DFT results

Cd5OTe4 (I-4m2) by r2SCAN meta-GGA → E_form -0.60 eV per atom
MgFeCl6 (R-3, rhombohedral), in the ferromagnetic phase by SOGGA (remark: doubtful: it includes the strain energy of another functional's geometry) → E_form -0.98 eV per atom
ScCuAlSn (Pmmm) by DFT (PBEsol) → E_form -0.40 eV per atom
Ga6SbN2As5 (Cm) by DFT (PBEsol) → E_form -0.07 eV per atom
CsK2Ag3C6 (C2/m) by r2SCAN+rVV10 (remark: doubtful: it includes the strain energy of another functional's geometry) → E_form 0.34 eV per atom
YZnPTe (R-3m, rhombohedral) by HSE06+D3(BJ) (remark: doubtful: it includes the strain energy of another functional's geometry) → E_form -1.03 eV per atom
ordered VPtSe3.5Te0.5 (P3m1, trigonal), in the ferromagnetic phase by r2SCAN+D3(BJ) → E_form -0.56 eV per atom
Tl4HClBr2 (P2/m) by PET-OMAD-S (machine-learned potential) → E_form -0.54 eV per atom
EuHgPb (P63mc, hexagonal) by DFT (PBEsol) → E_form -0.55 eV per atom
ScNiZnAl (F-43m, cubic) by MACE-MPA-0 (machine-learned potential) → E_form -0.47 eV per atom
CaGeTe2O8 (R-3m, rhombohedral) by MACE-MPA-0 (machine-learned potential) → E_form -1.37 eV per atom
Cu6In2BiSb (P-6m2) by MACE-MPA-0 (machine-learned potential) → E_form 0.17 eV per atom
Ca2MoO5 (C2, monoclinic) by DFT (PBEsol) → E_form -2.68 eV per atom
CoAuCuSn3 (P-3m1, trigonal) by DFT (PBEsol) → E_form -0.14 eV per atom
CaMnAsH (P4/nmm) by PET-OMat-S (machine-learned potential) → E_form -0.62 eV per atom
LaAu2Cu2 (I4/mmm, tetragonal) by AM05 → E_form -0.25 eV per atom
ordered PbS0.5Te0.5 (R-3m, rhombohedral) by RPA@r2SCAN → E_form -0.56 eV per atom
AgCuS6 (C2/m) by HSE06 hybrid DFT (remark: doubtful: it includes the strain energy of another functional's geometry) → E_form 0.06 eV per atom
Ag3VS3Te (R3m, rhombohedral) by r2SCAN meta-GGA → E_form -0.42 eV per atom
Pb4Zn3Te7 (R3m, rhombohedral) by rMS-RPBEl (remark: doubtful: it includes the strain energy of another functional's geometry) → E_form -0.23 eV per atom
PdHF6 (C2/m, monoclinic) by DFT-LDA (remark: doubtful: it includes the strain energy of another functional's geometry) → E_form -1.35 eV per atom
NbIr (Pmma, orthorhombic) by DFT-LDA (remark: doubtful: it includes the strain energy of another functional's geometry) → E_form -0.53 eV per atom
VW3Se5Te3 (P3m1, trigonal) by rVV10 → E_form -0.15 eV per atom
Ba2SrV2O8 (R-3m, rhombohedral) by RPA@r2SCAN → E_form -3.02 eV per atom